DFT results

With r2SCAN, we obtain for an In atom (bonded to 5 O; 3.71 Å from the defect) at an O vacancy (charge 0; the missing O was bonded to 3 In and 1 Zn; nearest metals In at 2.0 Å, In at 2.2 Å, In at 2.5 Å, Zn at 3.3 Å and In at 3.5 Å) in amorphous oxide of In and Zn in the atomic ratio 5:1 (remark: such values missed their lab check, which had only other elements; a learned potential made the glass; it may ionize in a larger cell; the sign means little, as η is near 1) a quadrupole coupling C_Q of ¹¹⁵In of 117 MHz and a field-gradient asymmetry η of 0.98.
With HSE06 on r2SCAN geometries, we obtain for an In atom (bonded to 6 O; 2.77 Å from the defect) at interstitial H (charge -1; as a hydroxyl; nearest metals Ga at 2.3 Å, Ga at 2.4 Å, In at 2.6 Å, In at 2.8 Å and Ga at 3.0 Å) in amorphous In-Ga oxide (In:Ga = 2:1) (remark: such values missed their lab check, which had only other elements; a learned potential made the glass; it may ionize in a larger cell; metals trap two of the electrons, and in HSE06 such forms are almost never as stable as charge +1; includes a lasting rearrangement of the glass) a quadrupole coupling C_Q of ¹¹⁵In of -221 MHz.
Calculations on an In atom (bonded to 5 O; 2.76 Å from the defect) at interstitial H (charge -1; as H on metal; nearest metals In at 1.8 Å, In at 2.8 Å, Zn at 2.9 Å, Ga at 3.2 Å and In at 3.2 Å) in amorphous 10:1:1 indium-gallium-zinc oxide with LAK on r2SCAN geometries (remark: such values missed their lab check, which had only other elements; a learned potential made the glass; usually not the lowest form at this charge; includes a lasting rearrangement of the glass) yield a quadrupole coupling C_Q of ¹¹⁵In of 244 MHz.
Calculations on an In atom (bonded to 7 O at 2.08 to 2.64 Å) in amorphous oxide of In and Ga in the atomic ratio 3:1 (quenched sample no. 8, free of defects) with HSE06 on r2SCAN geometries (remark: such values missed their lab check, which had only other elements; a learned potential made the glass) yield a quadrupole coupling C_Q of ¹¹⁵In of -142 MHz.
With r2SCAN, we obtain for an In atom (bonded to 4 O; to 5 O without the defect; 2.41 Å from the defect) at an O vacancy holding two H (charge 0; as two H on metals; the missing O was bonded to 2 In and 1 Zn; nearest metals Zn at 1.8 Å, In at 1.9 Å, In at 2.4 Å, In at 3.1 Å and Zn at 3.6 Å) in amorphous oxide of In and Zn in the atomic ratio 1:2 (remark: such values missed their lab check, which had only other elements; a learned potential made the glass) a quadrupole coupling C_Q of ¹¹⁵In of 188 MHz and a field-gradient asymmetry η of 0.38.
With LAK on r2SCAN geometries, we obtain for an In atom (bonded to 4 O and 1 H; to 5 O without the defect; 1.85 Å from the defect) at interstitial H (charge -1; as H on metal; nearest metals Zn at 1.7 Å, In at 1.9 Å, Zn at 2.8 Å, Zn at 3.0 Å and Zn at 3.4 Å) in amorphous oxide of In and Zn in the atomic ratio 2:1 (remark: such values missed their lab check, which had only other elements; a learned potential made the glass; usually not the lowest form at this charge; includes a lasting rearrangement of the glass) a quadrupole coupling C_Q of ¹¹⁵In of 197 MHz.
With r2SCAN, we obtain for an In atom (bonded to 6 O; 2.58 Å from the defect) at interstitial H (charge -1; as a hydroxyl; nearest metals Ga at 2.5 Å, In at 2.6 Å, In at 2.6 Å, Ga at 2.6 Å and In at 3.1 Å) in amorphous In-Ga-Zn oxide (In:Ga:Zn = 3:1:1) (remark: such values missed their lab check, which had only other elements; a learned potential made the glass; metals trap two of the electrons, and in HSE06 such forms are almost never as stable as charge +1) a quadrupole coupling C_Q of ¹¹⁵In of -211 MHz and a field-gradient asymmetry η of 0.24.
With LAK on r2SCAN geometries, we obtain for an In atom (with a share of the trapped electrons; neighbours O at 2.07, 2.10 and 2.19 Å; nearest metal In at 2.66 Å; 1.47 Å from the defect) at an O vacancy (charge 0; the missing O was bonded to 3 In; nearest metals In at 1.5 Å, In at 2.3 Å, In at 2.8 Å, In at 3.8 Å and In at 3.9 Å) in amorphous 4:1:1 indium-gallium-zinc oxide (remark: such values missed their lab check, which had only other elements; a learned potential made the glass; includes a lasting rearrangement of the glass) a quadrupole coupling C_Q of ¹¹⁵In of -460 MHz and a field-gradient asymmetry η of 0.29.
Calculations on an In atom (bonded to 5 O; 2.18 Å from the defect) at an O vacancy (charge 0; the missing O was bonded to 2 In and 1 Zn; nearest metals Zn at 1.3 Å, In at 2.1 Å, In at 2.2 Å, Ga at 2.9 Å and Ga at 3.0 Å) in amorphous 2:1:3 indium-gallium-zinc oxide with LAK on r2SCAN geometries (remark: such values missed their lab check, which had only other elements; a learned potential made the glass) yield a quadrupole coupling C_Q of ¹¹⁵In of -255 MHz.
Calculations on an In atom (bonded to 6 O; 3.74 Å from the defect) at an O vacancy holding two H (charge 0; as two H on metals; the missing O was bonded to 1 In and 2 Ga; nearest metals Ga at 2.0 Å, In at 2.0 Å, Ga at 2.4 Å, Ga at 3.0 Å and Ga at 3.2 Å) in amorphous oxide of In and Ga in the atomic ratio 1:5 with HSE06 on r2SCAN geometries (remark: such values missed their lab check, which had only other elements; a learned potential made the glass; the sign means little, as η is near 1) yield a quadrupole coupling C_Q of ¹¹⁵In of 235 MHz.
Calculations on an In atom (bonded to 5 O; 3.51 Å from the defect) at interstitial H (charge -1; as a hydroxyl; nearest metals Zn at 2.5 Å, Zn at 2.6 Å, Ga at 2.7 Å, In at 2.7 Å and In at 2.8 Å) in amorphous 5:1:6 indium-gallium-zinc oxide with r2SCAN (remark: such values missed their lab check, which had only other elements; a learned potential made the glass; it may ionize in a larger cell; metals trap two of the electrons, and in HSE06 such forms are almost never as stable as charge +1; includes a lasting rearrangement of the glass) yield a quadrupole coupling C_Q of ¹¹⁵In of 221 MHz and a field-gradient asymmetry η of 0.45.
With LAK on r2SCAN geometries, we obtain for an In atom (bonded to 5 O; 3.67 Å from the defect) at an O vacancy holding one H (charge +1; as H on metal; the missing O was bonded to 2 In and 1 Ga; nearest metals Ga at 1.7 Å, In at 2.2 Å, In at 2.3 Å, In at 3.6 Å and In at 3.7 Å) in amorphous oxide of In and Ga in the atomic ratio 1:1 (remark: such values missed their lab check, which had only other elements; a learned potential made the glass) a quadrupole coupling C_Q of ¹¹⁵In of -186 MHz.
With r2SCAN, we obtain for an In atom (bonded to 5 O at 2.09 to 2.21 Å) in amorphous In2O3 (defect-free, quenched sample 6) (remark: such values missed their lab check, which had only other elements; a learned potential made the glass) a quadrupole coupling C_Q of ¹¹⁵In of 317 MHz and a field-gradient asymmetry η of 0.25.
With LAK on r2SCAN geometries, we obtain for an In atom (bonded to 6 O; 2.95 Å from the defect) at interstitial H (charge +1; as a hydroxyl; nearest metals Ga at 2.4 Å, In at 2.5 Å, In at 2.8 Å, In at 2.9 Å and In at 3.0 Å) in amorphous 3:2:1 indium-gallium-zinc oxide (remark: such values missed their lab check, which had only other elements; a learned potential made the glass) a quadrupole coupling C_Q of ¹¹⁵In of -307 MHz.
Calculations on an In atom (bonded to 5 O; 3.97 Å from the defect) at interstitial H (charge -1; as H on metal; nearest metals Zn at 1.7 Å, Zn at 1.8 Å, Zn at 2.8 Å, Zn at 3.1 Å and In at 3.5 Å) in amorphous oxide of In and Zn in the atomic ratio 1:1 with r2SCAN (remark: such values missed their lab check, which had only other elements; a learned potential made the glass; usually not the lowest form at this charge) yield a quadrupole coupling C_Q of ¹¹⁵In of 288 MHz and a field-gradient asymmetry η of 0.01.
Calculations on an In atom (bonded to 5 O and 1 H; to 6 O without the defect; 2.22 Å from the defect) at an O vacancy holding two H (charge 0; as two H on metals; the missing O was bonded to 3 In and 1 Zn; nearest metals In at 2.0 Å, Zn at 2.1 Å, In at 2.2 Å, In at 2.3 Å and Zn at 3.6 Å) in amorphous 2:1:2 indium-gallium-zinc oxide with HSE06 on r2SCAN geometries (remark: such values missed their lab check, which had only other elements; a learned potential made the glass) yield a quadrupole coupling C_Q of ¹¹⁵In of 200 MHz.
Calculations on an In atom (bonded to 6 O; 3.92 Å from the defect) at an O vacancy holding two H (charge 0; as two H on metals; the missing O was bonded to 1 In and 2 Ga; nearest metals In at 1.9 Å, Ga at 2.0 Å, Ga at 2.5 Å, Ga at 3.2 Å and Ga at 3.6 Å) in amorphous 2:3:1 indium-gallium-zinc oxide with HSE06 on r2SCAN geometries (remark: such values missed their lab check, which had only other elements; a learned potential made the glass; includes a lasting rearrangement of the glass) yield a quadrupole coupling C_Q of ¹¹⁵In of 276 MHz.
Calculations on an In atom (bonded to 6 O; 3.50 Å from the defect) at interstitial H (charge -1; as H on metal; nearest metals Ga at 1.6 Å, In at 2.5 Å, Ga at 2.7 Å, Ga at 2.8 Å and In at 3.5 Å) in amorphous oxide of In and Ga in the atomic ratio 1:2 with r2SCAN (remark: such values missed their lab check, which had only other elements; a learned potential made the glass; usually not the lowest form at this charge; includes a lasting rearrangement of the glass) yield a quadrupole coupling C_Q of ¹¹⁵In of -133 MHz and a field-gradient asymmetry η of 0.78.